{"formula": "CrB-type calcium monosilicide", "sg": "#63", "case": "(001)-oriented surface, film thickness 7.7 Å", "xc": "DFT (LDA)", "density of states within about 0.2 eV of the Fermi level [states/eV per atom]": 0.508}
{"formula": "monoclinic AlInGa₆P₂As₆", "sg": "#8", "xc": "DFT (LDA)", "volume [Å³/atom]": 22.2}
{"formula": "triclinic PdPtGe", "sg": "#1", "case": "neutral vacancy on the platinum sublattice (V_Pt) (site 1 of 3), 27-atom cell, chemical potentials of the pure elements", "xc": "PET-OMat-S (machine-learned potential)", "defect formation energy [eV]": 0.57}
{"formula": "cubic BaSrHfTiO₆", "sg": "#216", "xc": "PW91", "mean electron mass [m_e]": 0.64}